Computed values

We ran r2SCAN+rVV10 on Bi$_{2}$Te [I4$_{1}$/amd] and found that its mean Bader charge on bismuth atoms is 0.28 e and its mean Bader charge on tellurium atoms is -0.56 e.